First-principles data

- TaWV2Se8 (Imm2), Sc substituting for V, 1 in 4: HSEsol net spin moment of the cell 2.08 μB, largest spin moment on one atom 1.298 μB
- NaLa2FeO6 (R-3), Zr substituting for La, 1 in 6: vdW-DF-cx net spin moment of the cell 8 μB, largest spin moment on one atom 2.181 μB
- Ca3SiO5 (No. 186), point defect F_{O} (site 3 of 3), site fraction 1/20: PBEsol net spin moment of the cell 1 μB, largest spin moment on one atom 0.059 μB
- CaBaGeS4 (No. 11), point defect Br_{S} (site 1 of 3), site fraction 1/16: LAK net spin moment of the cell 1 μB, largest spin moment on one atom 0.298 μB
- HfPbSc2O6 (No. 146), point defect Mg_{Sc} (site 2 of 2), site fraction 1/8: r2SCAN net spin moment of the cell 1 μB, largest spin moment on one atom 0.170 μB
- Ag2Rb2SeTe (No. 187), point defect Pt_{Ag} (next to 3 Te), site fraction 1/8: r2SCAN+rVV10 (remark: doubtful: the moment doesn't fit the electron count, so bands are partly filled on this k-mesh) net spin moment of the cell 0.556 μB, largest spin moment on one atom 0.179 μB
- VAlO4 (No. 13), point defect v_{O}^{×} (next to 1 Al and 2 V), 24-atom supercell: PBEsol net spin moment of the cell 2 μB, largest spin moment on one atom 0.521 μB
- ZnCdS2 (No. 25), point defect V_{Zn}^{×} (site 1 of 2), 24-atom supercell: PBEsol (remark: doubtful) net spin moment of the cell 0.456 μB, largest spin moment on one atom 0.092 μB
- KNCO (No. 160), point defect Ge_{N}, site fraction 1/16: HSE06 net spin moment of the cell 1 μB, largest spin moment on one atom 0.256 μB
- rocksalt SnTe, point defect Co_{Sn}, site fraction 1/16: PBEsol net spin moment of the cell 3 μB, largest spin moment on one atom 1.876 μB
- TiS3 (P21/m), Rh substituting for S (site 2 of 3), 1 in 24: r2SCAN+D3(BJ)-ATM net spin moment of the cell 1.044 μB, largest spin moment on one atom 0.698 μB
- ScGe2TaO8 (No. 82), point defect W_{Ta}, site fraction 1/4: SOGGA net spin moment of the cell 0.998 μB, largest spin moment on one atom 0.739 μB
- K2NiF4-type SnBa2O4, point defect Cd_{Sn}, site fraction 1/5: r2SCAN+rVV10 net spin moment of the cell 2 μB, largest spin moment on one atom 0.313 μB
- YGe2NbO8 (No. 119), point defect Sb_{Ge} (site 1 of 2), site fraction 1/6: SOGGA (remark: doubtful) net spin moment of the cell 0.108 μB, largest spin moment on one atom 0.022 μB
- Al2In4P3As3 (No. 156), point defect Pb_{Al} (site 1 of 2), site fraction 1/8: PBEsol+D3 (remark: doubtful: the moment doesn't fit the electron count, so bands are partly filled on this k-mesh) net spin moment of the cell 0.523 μB, largest spin moment on one atom 0.061 μB
- KC2N2I (C2/m), B substituting for C, 1 in 8: TASK net spin moment of the cell 1 μB, largest spin moment on one atom 0.340 μB
- TiSn2O4 (No. 135), point defect Fe_{Sn}, site fraction 1/8: r2SCAN net spin moment of the cell 4 μB, largest spin moment on one atom 3.332 μB
- Cu2NaK3As2 (No. 6), point defect V_{As}^{×} (9-fold site), 32-atom supercell: r2SCAN+D3(BJ)-ATM net spin moment of the cell 1 μB, largest spin moment on one atom 0.065 μB
- MoCaO4 (No. 141), point defect Nb_{Mo}, site fraction 1/6: PBEsol net spin moment of the cell 1 μB, largest spin moment on one atom 0.185 μB
- 2H-MoTe2 (P63/mmc), Al substituting for Mo, 1 in 8: r2SCAN+rVV10 (remark: doubtful: the moment doesn't fit the electron count, so bands are partly filled on this k-mesh) net spin moment of the cell 2.75 μB, largest spin moment on one atom 0.706 μB
- SrV3O7 (Pmmn), Au substituting for V (10-fold site), 16.7% Au: r2SCAN net spin moment of the cell 4 μB, largest spin moment on one atom 0.766 μB
- Co2Ca3O6 (No. 167), point defect Ir_{Co} (site 1 of 2), site fraction 1/8: r2SCAN net spin moment of the cell 12 μB, largest spin moment on one atom 2.871 μB
- Al2Te2ClI (Cm), Ti substituting for Al (next to 1 Cl), 1 in 12: r2SCAN+D3(BJ) net spin moment of the cell 1 μB, largest spin moment on one atom 0.836 μB
- MnSb2S4 (No. 2), point defect Br_{S} (site 2 of 4), site fraction 1/16: rVV10 (remark: not the ground state; doubtful: the moment doesn't fit the electron count, so bands are partly filled on this k-mesh) net spin moment of the cell 19.55 μB, largest spin moment on one atom 4.260 μB